Ti3Cu3O (space group Fd-3m), Cu-site Ge (Ge_{Cu}) (12-fold site), substitution level 1/12
functional: HSE03
remark: doubtful: the average over energy may be far from the value at the Fermi level itself, and can even change the other way
electronic DOS in a window of about ±0.4 eV centered on the Fermi energy: 0.670 states/eV per atom

LaAu, (001) film, about 9 Å thick, with Si for the outermost Au
functional: HSE06 hybrid DFT
E_vac − E_F: 2.8 eV

Sc4AlSeS2 (space group P2/m)
functional: DFT (PBEsol)
average volume per atom: 19 Å³ per atom

(11-20)-oriented ordered In0.25Al0.75As0.5Sb0.5 surface (space group R3m), d_slab = 6.4 Å
functional: HSE06 hybrid DFT
conduction band minimum below the vacuum level: 4.7 eV

CaPd2Au10 (space group P-1), neutral Pd self-interstitial (Pd_{i}), simulation box of 26 atoms
functional: HSE06 hybrid DFT
electronic DOS in a window of about ±0.4 eV centered on the Fermi energy: 0.264 states/eV per atom

Mg2Au9Zn (space group P4/mmm), neutral vacancy on the Mg sublattice (V_{Mg}), simulation box of 24 atoms
functional: DFT (PBEsol)
electronic DOS in a window of about ±0.4 eV centered on the Fermi energy: 0.305 states/eV per atom

V2CuGa (space group P21/m)
functional: DFT (PBEsol)
lowest q = 0 optical phonon frequency ν_opt (minus sign if imaginary): 77.88 1/cm

Sn2NiF6 (space group P-3)
functional: TASK
largest local spin magnetic moment μ_spin: 1.776 μB

Bi2SSeTe (space group C2/m)
functional: r2SCAN+D3(BJ)
electron band mass: 0.15 m₀

ScTe (space group P4/nmm), (110) surface, 5.6 Å film
functional: r2SCAN meta-GGA
average nearest-neighbor distance ⟨d_NN⟩: 2.891 angstrom
slab thickness d between the centres of the outermost atoms: 3.592 angstrom
shortest interatomic distance: 2.891 angstrom

Rb2NaRuF6 (space group Fm-3m), (110) surface, 12.0 Å film
functional: DFT (PBEsol)
electronic DOS in a window of about ±0.2 eV centered on the Fermi energy: 0.694 states/eV per atom
spin polarization near the Fermi level: -99.62 %
largest local spin magnetic moment μ_spin: 0.755 μB

Ti8Ge4AlSnPb2 (space group C2/m)
functional: HSE12
remark: doubtful: it relaxed to a cell whose proportions differ from the given one's by over 8%
average volume per atom: 19 Å³ per atom

Cd2Zn4S5Se (space group Cm), neutral interstitial Li atom (Li_{i}), 36-atom cell, chemical potentials of the pure elements
functional: rMS-RPBEl
remark: doubtful: it includes the strain energy of another functional's geometry
formation energy: 0.2 eV

Cu2ZnSiSSe3 (space group Cm), (010) surface, 7.7 Å film
functional: HSEsol
ionisation energy: 6.1 eV

(100)-oriented In3NSb2 surface (space group I-4m2), d_slab = 6.3 Å
functional: r2SCAN+D3(BJ)-ATM
ionisation energy: 4.5 eV

Ca3InO (space group P63/mmc), (11-20) surface, 10.2 Å film
functional: HSE06 hybrid DFT
remark: doubtful: it includes the strain energy of another functional's geometry
surface energy: 0.9 J m-2